First-principles data

W2Ru3Ag3 (space group Amm2) was studied in DFT-PBEsol, where its room-temperature resistivity equals 51.3 μΩ-cm.

Within DFT-PBEsol, Nb2Zn (space group I4/mmm) is found to have a room-temperature resistivity of 42.2 μΩ-cm.

MoCu2 (space group No. 227) (constrained to the MoNi2 lattice) was studied in DFT (r2SCAN), where its room-temperature resistivity equals 20.1 μΩ-cm.

MgAu3 (space group No. 139) (constrained to the TiAu3 lattice) was studied in DFT-PBEsol, where its room-temperature resistivity equals 4.9 μΩ-cm.